1. Cu2Ca3O4I2 [#139], double counting: following, kelvin: 600: PBEsol+DMFT at 600 K, paramagnetic DMFT persistent local moment 0.8 μ_B, largest DMFT instantaneous on-site magnetic moment (z component) 0.91 μ_B
2. T′-CuLa2O4, double counting: following, kelvin: 600: PBEsol+DMFT at 600 K, paramagnetic DMFT persistent local moment 0.2 μ_B, largest DMFT instantaneous on-site magnetic moment (z component) 0.73 μ_B
3. AcCuLaO4 [#107], double counting: following, kelvin: 600: PBEsol+DMFT at 600 K, paramagnetic DMFT persistent local moment 0.8 μ_B, largest DMFT instantaneous on-site magnetic moment (z component) 0.92 μ_B